{"compound": "Ga2AlP3", "space_group": "C222", "method": "PBE0@PBE", "theoretical Eg [eV]": 2.92}
{"compound": "NaLaZr2O6", "space_group": "P4/mmm", "system": "at 6 GPa", "method": "GW (G0W0 from PBE)", "theoretical lowest direct bandgap [eV]": 4.791}